## PtTe [Fm-3m]
GGA-PBEsol results
density of electronic states g(E) within roughly 0.2 eV on either side of the Fermi level: 0.527 states/eV per atom
average vF: 11.33 10⁵ m/s
relative energy vs. the R-3m polymorph: 158.0 meV atom⁻¹

## TaNbO5 [I4mm], P = 4 GPa
GGA-PBEsol results
unit-cell parameter a: 5.218 Å
unit-cell edge length c: 9.418 Å
density: 4.582 g/cc
mean distance to the closest neighbouring atom: 1.887 Å
minimum first-shell distance around O: 1.863 Å
longest center-to-vertex distance in the O coordination polyhedron: 1.913 Å